Calculated properties

According to r2SCAN+rVV10, C2H8Mn2N2Se2 in Pbca has a NN N–H separation of 1.02 Å, a NN H–C separation of 1.10 Å, a NN N–Mn separation of 2.17 Å and a NN H–Se separation of 2.46 Å.

At the r2SCAN+rVV10 level, SnIn2CaTe4 in P2/m, No. 10 shows a NN In–Te separation of 3.12 Å, a NN Ca–Te separation of 3.15 Å and a NN Sn–Te separation of 3.16 Å.

According to r2SCAN+U, IrMnSr2O6 in I4/m, No. 87 has a NN Mn–O separation of 1.93 Å, a NN Ir–O separation of 1.94 Å and a NN Sr–O separation of 2.58 Å.

At the DFT-r2SCAN level, MnMo3B3 in Cmcm, No. 63 shows a NN B–B separation of 1.85 Å, a NN Mn–B separation of 2.12 Å and a NN Mo–B separation of 2.31 Å.

According to DFT-r2SCAN, HfGaF5 in C2/c, No. 15 has a NN Hf–F separation of 1.96 Å and a NN Ga–F separation of 2.26 Å.

At the r2SCAN+rVV10 level, EuPb3Cl8 in R-3m, No. 166 shows a NN Eu–Cl separation of 2.86 Å and a NN Pb–Cl separation of 2.91 Å.

At the r2SCAN+U level, Fe2MgO5 in Cmcm, No. 63 shows a NN Fe–O separation of 1.81 Å and a NN Mg–O separation of 2.01 Å.

At the r2SCAN+rVV10 level, C17H15BrO in C2, No. 5 shows a NN C–H separation of 1.08 Å, a NN C–O separation of 1.20 Å, a NN C–C separation of 1.39 Å and a NN C–Br separation of 1.90 Å.

At the r2SCAN+rVV10 level, Sb2Te2S in Pnma shows a NN Sb–S separation of 2.46 Å and a NN Sb–Te separation of 2.86 Å.

According to r2SCAN+rVV10, PaAuSr2S5 in Cmc2_1, No. 36 has a NN Au–S separation of 2.40 Å, a NN Pa–S separation of 2.57 Å and a NN Sr–S separation of 2.91 Å.

According to DFT-r2SCAN, Nb3ScSe6 in P6_3/mcm, No. 193 has a NN Nb–Se separation of 2.61 Å and a NN Sc–Se separation of 2.67 Å.

According to r2SCAN+rVV10, C6H12MnN8O4 in P-1, No. 2 has a NN O–H separation of 0.99 Å, a NN C–H separation of 1.08 Å, a NN N–N separation of 1.16 Å, a NN O–N separation of 1.31 Å, a NN C–N separation of 1.36 Å and a NN Mn–O separation of 2.14 Å.

According to r2SCAN+rVV10, NaKCsAs in P-3m1, No. 164 has a NN Na–As separation of 3.09 Å, a NN K–Na separation of 3.48 Å and a NN Cs–K separation of 3.68 Å.

According to r2SCAN+U, TiUAlO6 in P-31c, No. 163 has a NN Al–O separation of 1.90 Å, a NN Ti–O separation of 1.96 Å and a NN U–O separation of 2.18 Å.

At the DFT-r2SCAN level, Al11PdMg17 in Cm, No. 8 shows a NN Pd–Al separation of 2.55 Å, a NN Al–Al separation of 2.65 Å, a NN Mg–Pd separation of 2.79 Å, a NN Mg–Al separation of 2.87 Å and a NN Mg–Mg separation of 2.97 Å.

At the DFT-r2SCAN level, CaGaSi in P-6m2 shows a NN Ga–Si separation of 2.37 Å and a NN Ca–Ga separation of 3.23 Å.